At the PBEsol level, AlSb (#63) (+3% [010] uniaxial strain) shows a first-shell Sb bond distance (max.) of 2.842 Å and a ⟨ε_⊥⟩ of -0.573 %.
According to PBE+D3(BJ), Sb2Se3 (Pnma) (-0.75% biaxial strain in the (100) plane) has a first-shell Sb bond distance (max.) of 3.084 Å and a strain component in the direction normal to (100) of 0.735 %.
At the r2SCAN level, Ag11NiSbSn3 (#6) (-3% isotropic strain within the (100) plane) shows a first-shell Sb bond distance (max.) of 3.544 Å and a strain component in the direction normal to (100) of 5.111 %.
According to PBE, Ni8As6BiSb (Fmm2) (-1.5% uniaxial strain along [001]) has a first-shell Sb bond distance (max.) of 2.553 Å and a ⟨ε_⊥⟩ of 0.553 %.
According to PBEsol, Al2As3Ga2Sb (#38) has a first-shell Sb bond distance (max.) of 2.592 Å.
According to PBEsol, Au4In7Sb (Amm2) (at 2 GPa) has a first-shell Sb bond distance (max.) of 2.829 Å and a volumetric strain of -2.502 %.
At the PBE+D3(BJ) level, BrSSb (#62) (-1% isotropic strain within the (010) plane) shows a first-shell Sb bond distance (max.) of 2.943 Å and a strain component in the direction normal to (010) of 0.484 %.
At the PBEsol level, BiGe2Sb3Te8 (#8) (-3% [010] uniaxial strain) shows a first-shell Sb bond distance (max.) of 3.259 Å and a ⟨ε_⊥⟩ of 0.991 %.
According to PBEsol, InB2N2Sb (Cm) (at 6 GPa) has a first-shell Sb bond distance (max.) of 2.257 Å and a volumetric strain of -13.96 %.
At the PBEsol level, CdSb-type SbZn shows a first-shell Sb bond distance (max.) of 2.852 Å.
According to rVV10, BN2Sb (#12) (-1.2% isotropic strain within the (100) plane) has a first-shell Sb bond distance (max.) of 2.101 Å and a strain component in the direction normal to (100) of 0.940 %.
At the PBE level, MnO7Sb2Zn (#5) (+1.6% [010] uniaxial strain) shows a first-shell Sb bond distance (max.) of 2.086 Å and a ⟨ε_⊥⟩ of -0.504 %.
At the PBEsol level, Al2AsGaSb2 (#44) (at a pressure of 3 GPa) shows a first-shell Sb bond distance (max.) of 2.630 Å and a volumetric strain of -4.566 %.
According to PBEsol, In4PAs2Sb (Cm) (-2.25% biaxial strain in the (001) plane) has a first-shell Sb bond distance (max.) of 2.765 Å and a strain component in the direction normal to (001) of 2.134 %.
According to PBEsol, Al3As2GaSb2 (#35) (+3.6% isotropic strain within the (001) plane) has a first-shell Sb bond distance (max.) of 2.661 Å and a strain component in the direction normal to (001) of -3.678 %.
According to PBE, Bi3In3SbTl (#38) (+3% isotropic strain within the (001) plane) has a first-shell Sb bond distance (max.) of 3.867 Å and a strain component in the direction normal to (001) of -4.271 %.
At the PBEsol level, KO3Sb (#62) (+1.2% isotropic strain within the (100) plane) shows a first-shell Sb bond distance (max.) of 2.019 Å and a strain component in the direction normal to (100) of -0.611 %.
According to PBEsol, Zr6AlSb (C2/m) (+1% biaxial strain in the (001) plane) has a first-shell Sb bond distance (max.) of 3.177 Å and a strain component in the direction normal to (001) of -1.216 %.
According to PBE+D3(BJ), NiSbTe4 (#10) (+1.6% isotropic strain within the (010) plane) has a first-shell Sb bond distance (max.) of 3.061 Å and a strain component in the direction normal to (010) of -1.198 %.
According to PBEsol, Al2AsSb (#8) (+1.6% isotropic strain within the (100) plane) has a first-shell Sb bond distance (max.) of 2.683 Å and a strain component in the direction normal to (100) of -0.861 %.
At the PBEsol level, In4Al2P5Sb (Pm) (-1.5% uniaxial strain along [001]) shows a first-shell Sb bond distance (max.) of 2.754 Å and a ⟨ε_⊥⟩ of 0.354 %.
According to PBE, CoNiSb6 (C2/m) (-1% biaxial strain in the (001) plane) has a first-shell Sb bond distance (max.) of 2.590 Å and a strain component in the direction normal to (001) of 0.739 %.
At the PBEsol level, CaHfAl5Sb5 (Cm) (-0.5% biaxial strain in the (010) plane) shows a first-shell Sb bond distance (max.) of 3.586 Å and a strain component in the direction normal to (010) of 0.441 %.
At the PBEsol level, dyscrasite (Ag3Sb) (#25) (+0.5% isotropic strain within the (001) plane) shows a first-shell Sb bond distance (max.) of 3.169 Å and a strain component in the direction normal to (001) of -0.621 %.